Computed values

Within ωB97X-D3(BJ), gaseous SiF(NHMe) (name: fluoro(methylamido)silicon) is found to have a Si–F separation of 1.630 Å, a Si–N separation of 1.701 Å and a F–Si–N valence angle of 100 °.

the homogeneous gas-phase silylation step RuOF4 + Si2H6 → RuO(SiH3)F3 + SiH3F was studied in ωB97X-D3(BJ), where its newly formed Si–F bond distance in product 2 equals 1.61 Å, its Mayer bond order of the second product's new silicon–fluorine bond equals 1.06 and its q(Si) (Hirshfeld, second product) equals 0.43 e.

gaseous SiF2(NEtMe)⁺ (singlet, cation of: (ethylmethylamido)difluorosilicon) was studied in ωB97X-D3(BJ), where its center-to-ligand Si-F separation equals 1.542 Å, its Si–N separation equals 1.614 Å, its angle between two Si–F bonds equals 115 ° and its F–Si–N valence angle equals 123 °.

Within ωB97X-D3(BJ), the transition state for gas-phase ligand exchange between SiF4 and Si2H6 to give SiHF3 and SiH3SiH2F (singlet path) is found to have a length of the Si-F bond being cleaved of 1.78 Å, a bond order (Mayer) of the Si–F bond undergoing cleavage of 0.69, a length of the Si-H bond being cleaved of 1.69 Å, a bond order (Mayer) of the Si–H bond undergoing cleavage of 0.44, a forming Si–H bond length of 1.60 Å and a forming-bond Si-H Mayer BO of 0.52.

Within ωB97X-D3(BJ), the post-reaction complex for the gas-phase ligand metathesis RuF5 + SiH2Cl2 → RuHF4 + SiHCl2F (quartet) is found to have a distance between the Si and F atoms that become bonded in the reaction of 1.58 Å and a Mayer bond order (MBO) of the Si–F bond created during the reaction of 1.17.

Within ωB97X-D3(BJ), the MoF6 + Si(NH2)4 → Mo(NH2)F5 + SiF(NH2)3 transition state (gas phase) (singlet path; second reactant: a molecular model of an amino group; surface modeled: silicon nitride) is found to have a forming Si–F bond length of 1.99 Å and a forming-bond Si-F Mayer BO of 0.37.

Within B3LYP-D4/C-PCM, the intermediate in the aqueous cleavage of the Si-F bond of Si(SiH3)3-F (a cluster model of silicon after a halogen's etch) by water (6 further explicit waters, in pure water, associative path; at this point: adduct) is found to have an internuclear distance of the scissile Si–F bond to the leaving group of 1.723 Å, a new Si–O bond length of 2.425 Å and a ∠(new ligand–central atom–leaving group) of 178 °.

the transition state of the gas-phase reaction RuO4 + SiF(OSiH3)3 → RuO3(OSi(OSiH3)3)F (singlet path; second reactant: a molecular model of a fluoride; surface modeled: silica) was studied in ωB97X-D3(BJ), where its length of the Si-F bond being cleaved equals 2.18 Å, its bond order (Mayer) of the Si–F bond undergoing cleavage equals 0.25, its forming Ru–F bond length equals 2.05 Å, its forming-bond Ru-F Mayer BO equals 0.55, its forming Si–O bond length equals 1.72 Å and its forming-bond Si-O Mayer BO equals 0.84.

Within ωB97X-D3(BJ), the transition state for gas-phase ligand exchange between TiF4 and SiH2Cl2 to give TiHF3 and SiHCl2F (singlet path) is found to have a forming Si–F bond length of 1.74 Å and a forming-bond Si-F Mayer BO of 0.74.

the second intermediate in the aqueous cleavage of the Si-F bond of Si(OSiH3)3-F (a cluster model of fluorinated SiO2) by water (helped by F⁻) (3 further explicit waters, etchant at 1 mol/L, associative path; at this point: adduct) was studied in B3LYP-D4/C-PCM, where its internuclear distance of the scissile Si–F bond to the leaving group equals 1.740 Å.

gaseous SiF(NH2)3 (name: triaminofluorosilane) was studied in ωB97X-D3(BJ), where its Si–F separation equals 1.610 Å, its length of the shortest bond between central Si and ligand N equals 1.698 Å, its max. central atom-ligand distance d(Si-N) equals 1.709 Å, its θ_min(F–Si–N) equals 103 °, its largest F–Si–N bond angle equals 118 ° and its smallest angle subtended at silicon by two bonded nitrogen atoms equals 106 °.

the post-reaction complex for the gas-phase ligand metathesis RhF6 + SiH2Cl2 → RhClF5 + SiH2ClF (quartet) was studied in ωB97X-D3(BJ), where its distance between the Si and F atoms that become bonded in the reaction equals 1.59 Å and its Mayer bond order (MBO) of the Si–F bond created during the reaction equals 1.20.

Within ωB97X-D3(BJ), the gas-phase reaction SiCl3(CH2CH2CH3) + SiF(OSiH3)3 → SiFCl2(CH2CH2CH3) + SiCl(OSiH3)3 (second reactant: a molecular model of a fluoride; surface modeled: silica) is found to have a Si-F bond length in the first product (bond formed by the reaction) of 1.59 Å, a Mayer bond order (MBO) of the newly formed Si–F bond in the first product of 1.15, a charge on Si in the first product from Hirshfeld population analysis of 0.43 e, a newly formed Si–Cl bond distance in product 2 of 2.06 Å, a Mayer bond order of the second product's new silicon–chlorine bond of 1.12 and a Si Hirshfeld charge (reaction site, product 2) of 0.57 e.

the transition state of the gas-phase ligand exchange SiF4 + SiH3N(CH3)2 → SiF3N(CH3)2 + SiH3F (singlet path) was studied in ωB97X-D3(BJ), where its length of the Si-F bond being cleaved equals 1.98 Å, its bond order (Mayer) of the Si–F bond undergoing cleavage equals 0.46, its length of the Si-N bond being cleaved equals 2.01 Å, its bond order (Mayer) of the Si–N bond undergoing cleavage equals 0.60, its forming Si–N bond length equals 1.79 Å and its forming-bond Si-N Mayer BO equals 0.88.

the first intermediate in the aqueous cleavage of the Si-F bond of Si(OSiH3)3-F (a cluster model of fluorinated SiO2) by water (3 further explicit waters, in pure water, associative path; at this point: adduct) was studied in B3LYP-D4/C-PCM, where its internuclear distance of the scissile Si–F bond to the leaving group equals 1.728 Å.

Within ωB97X-D3(BJ), gaseous SiF(OEt)⁺ (doublet, cation of: ethoxofluorosilicon) is found to have a Si–F separation of 1.552 Å, a Si–O separation of 1.557 Å and a F–Si–O valence angle of 118 °.

the intermediate in the aqueous cleavage of the Si-F bond of SiH3-F by water (helped by HF) (3 further explicit waters, etchant at 1 mol/L, associative path; at this point: adduct) was studied in B3LYP-D4/C-PCM, where its internuclear distance of the scissile Si–F bond to the leaving group equals 1.667 Å, its new Si–O bond length equals 2.413 Å and its ∠(new ligand–central atom–leaving group) equals 178 °.

the third transition state in the aqueous cleavage of the Si-F bond of Si(OH)3-F by water (helped by F⁻) (3 further explicit waters, etchant at 1 mol/L, associative path; at this point: Si-F breaks and H transfer) was studied in B3LYP-D4/C-PCM, where its internuclear distance of the scissile Si–F bond to the leaving group equals 2.176 Å and its modulus of the imaginary frequency ωi equals 188 cm^-1.

Within ωB97X-D3(BJ), the reactant complex of the gas-phase ligand exchange TaF5 + SiH2I2 → TaF4I + SiH2FI (singlet) is found to have a distance between the Si and F atoms that become bonded in the reaction of 2.91 Å and a Mayer bond order (MBO) of the Si–F bond created during the reaction of 0.04.

Within ωB97X-D3(BJ), the reactant adduct in the vapor-phase ligand-exchange step GaF3 + SiH2Cl2 → GaHF2 + SiHCl2F (singlet) is found to have a distance between the Si and F atoms that become bonded in the reaction of 2.63 Å and a Mayer bond order (MBO) of the Si–F bond created during the reaction of 0.10.

Within B3LYP-D4/C-PCM, the intermediate in the aqueous cleavage of the Si-F bond of Si(OSiH3)3-F (a cluster model of fluorinated SiO2) by HO2⁻ (keeping its O-O bond) (3 further explicit waters, etchant at 1 mol/L, associative path; at this point: adduct) is found to have an internuclear distance of the scissile Si–F bond to the leaving group of 1.764 Å.

gaseous SiF3(NHMe)⁺ (doublet, cation of: trifluoro(methylamino)silane) was studied in ωB97X-D3(BJ), where its center-to-ligand Si-F separation equals 1.552 Å, its Si–N separation equals 1.821 Å, its smallest angle subtended at silicon by two bonded fluorine atoms equals 114 °, its θ_max(F–Si–F) equals 115 °, its θ_min(F–Si–N) equals 104 ° and its largest F–Si–N bond angle equals 105 °.

Within ωB97X-D3(BJ), the transition state of the gas-phase silylation TiF4 + Si2H6 → Ti(SiH3)F3 + SiH3F (singlet path) is found to have a forming Si–F bond length of 1.78 Å and a forming-bond Si-F Mayer BO of 0.66.

the gas-phase silylation TS for MoO2F2 + Si2H6 → MoO2(SiH3)F + SiH3F (singlet path) was studied in ωB97X-D3(BJ), where its forming Si–F bond length equals 1.90 Å and its forming-bond Si-F Mayer BO equals 0.52.